When Pb3SnGe2P6 [P31m] is calculated with PBE+D3(BJ), the formation enthalpy is 0.13 eV per atom.

When Au3Ag [C2/m] is calculated with MACE-MPA-0 (machine-learned potential), the V/N is 18.0 A^3/atom.

When a (100)-oriented Cu2TlSe2 surface [I4/mmm] (slab thickness = 5.7 Å) is calculated with DFT-r2SCAN, the surface energy is 0.40 J m-2.

We ran DFT-PBE on InGaSb2 [Pmn21] and found that its V/N is 33.0 A^3/atom.